LAK ΔSCF on r²SCAN geometries gives a metal with a share of the trapped electrons at an O vacancy holding one H (charge -1; with two electrons trapped on metals) in amorphous ternary oxide containing indium and zinc in a mole ratio of 1 to 1 (remark: not checked against measurements; a learned potential made the glass; most sites may ionize in a larger cell; most sites are probably less stable than at charge +1) a Zn 2p binding energy shift scatter (1σ, 7 sites where the selected atom is Zn) of 0.34 eV.
LAK ΔSCF on r²SCAN geometries gives the nearest metal to an H on metal at an O vacancy holding one H (charge -1; with two electrons trapped on metals) in amorphous indium gallium zinc oxide with an atomic ratio of In:Ga:Zn = 1:2:1 (remark: not checked against measurements; a learned potential made the glass; some sites may ionize in a larger cell; some sites include a lasting rearrangement of the glass; most sites are probably less stable than at charge +1) a Zn 2p binding energy shift scatter (1σ, 9 sites where the selected atom is Zn) of 0.25 eV.